Computed values

When the (V_Si–Li_i) defect complex in diamond cubic silicon in Fd-3m, cubic (charge state +1, S = 1, approximately Cs symmetry) is calculated with r2SCAN on HSE06 geometries, the net spin on all the Li atoms is 0.29 electrons and the net spin on all the Si atoms is 1.71 electrons.